Calculated properties

Within r2SCAN with spin–orbit coupling + Boltzmann transport with a constant relaxation time, Ag2Sr3 (R-3) (DFT-r2SCAN optimised crystal structure) (remark: the same calculation in r2SCAN missed its lab check on Hall coefficients for a constant mean free path) is found to have an ordinary weak-field Hall coefficient at 295 K (negative if electron-like) (field along a) of -4.80 ×10⁻¹⁰ m³/C, an ordinary weak-field Hall coefficient at 295 K (negative if electron-like) (field along c) of -2.43 ×10⁻¹⁰ m³/C and an ordinary weak-field Hall coefficient at 295 K (negative if electron-like) (averaged over directions) of -4.01 ×10⁻¹⁰ m³/C.

Within BEEF-vdW on rescaled rev-vdW-DF2 geometries, substitutional Ge at a lattice site 5.2 Å below the ferromagnetic Ni(100) surface (remark: the same calculation in rev-vdW-DF2 missed its lab check on pure metals) is found to have a substitution energy (Ge taken from solid Ge, Ni returned to ferromagnetic solid Ni) of -0.82 eV.

Within HSE, an Ir interstitial in Si (silicon) (charge 0, spin 1/2, about Cs symmetry, nucleus: Si with 4 Si at 2.33 to 2.52 Å and 1 Ir at 2.44 Å, 3.96 Å from the atom with the most spin, mean of 2 alike) (remark: the isotropic part lacks core polarization) is found to have a principal ²⁹Si hyperfine value (smallest in size) of 2.03 MHz, a principal ²⁹Si hyperfine value (middle in size) of 9.76 MHz and a principal ²⁹Si hyperfine value (largest in size) of 10.5 MHz.

Within ωB97M-V/SMD//B3LYP-D4, SiF3–CH3 + H3O⁺(aq) (Si–C acid hydrolysis, low-k OSG cluster model) (associative pathway, 3 additional explicit waters, etchant concentration 1 mol/L) (remark: this method missed its lab check; probably too high, as the hydronium must stay beside the bond) is found to have a Gibbs energy of the fourth transition state relative to the separated reactants (Si-O forms, Si-C breaks and 3 H transfers, 25 °C) of 185.1 kJ/mol and a Gibbs energy of the product complex relative to the separated reactants (25 °C) of -27.8 kJ/mol.

Within LDA + Kubo-Greenwood on PBEsol geometries, randomly placed Si atoms on Mo sites in Mo5Si3 (I4/mcm) (6.2 per 100 lattice sites, or 10% of the Mo sites, atoms at rest, averaged over directions) (remark: not checked against measurements; may be somewhat high, as the method gives the perfect crystal a resistivity too) is found to have a residual resistivity of 134 μΩ cm and a residual resistivity per defect concentration of 21 μΩ cm per % of sites.

HfI4 adsorbed on a full inhibitor layer of acetylacetone (enol) (bound by Hacac + NH2* → C5H7O2* + NH3; 3.4 per nm²), less one molecule per cell, on amorphous Si3N4 with surface densities of 4.3 NH2 and 4.3 NH per nm² (1.16 nm² supercell) was studied in r2SCAN+rVV10 (remark: not checked against measurements; one patch of a glass that a learned potential made; the slab has a lower form), where its molecular adsorption energy (negative if bound) equals -1.66 eV.

Within r2SCAN-D4//ωB97X-D3(BJ), gaseous GeH(OMe)3 (name: trimethoxygermane) (remark: not checked against measurements) is found to have a vertical ionization energy of 9.37 eV and an adiabatic ionization energy of 9.16 eV.

Within r2SCAN+rVV10, a free-standing (111) film of 8 cation layers cut from monoclinic (P21/c) HfO2 (with 4 H2O taken up on each face per 49 Å² cell) (remark: not checked against measurements) is found to have a mean bond length of OH bound to 2 cations (at the surface) of 2.14 Å, a mean Bader charge of OH bound to 2 cations (at the surface) of -0.69 e, a mean bond length of H2O bound to 1 cation (at the surface) of 2.37 Å and a mean Bader charge of H2O bound to 1 cation (at the surface) of 0.02 e.

Within r2SCAN ΔSCF, an O atom (neighbours In at 2.05 Å (which has 4 O), In at 2.05 Å (5 O), In at 2.07 Å (5 O)) in amorphous phase of In-Ga-Zn-O with 10:1:1 cation stoichiometry (pristine structure from quench run 3) (remark: not checked against measurements; a learned potential made the glass) is found to have a core-level O 1s binding-energy shift (relative to its element's mean in the defect-free film) of 0.07 eV.

Within scalar-relativistic Hartree-Fock, an isolated pair of neutral B and Tc atoms (lowest electronic state found, spin-unrestricted) (remark: unlike r2SCAN's) is found to have a net number of unpaired spins (0.8 Å apart) of 2 and a net number of unpaired spins (1 Å apart) of 4.

Within r2SCAN+rVV10//rev-vdW-DF2, the elementary step *HF → *F + *H on the Si-terminated (110) surface of Mo3Si (remark: not checked against measurements) is found to have a reaction energy (each species adsorbed separately) of -1.08 eV.

one platinum atom on an unsupported 1H-MoS2 monolayer with a pair of sulfur vacancies stacked directly above one another in the two faces (TS for passing through the sheet) was studied in r2SCAN+rVV10, where its distance from the sheet's mid-plane equals 0.47 Å, its Bader charge of Pt equals -0.78 e, its Hirshfeld moment of Pt equals 0.01 μB, its net spin moment equals 0 μB, its shortest Pt-Mo distance equals 2.31 Å and its deformation energy of the sheet equals 4.03 eV.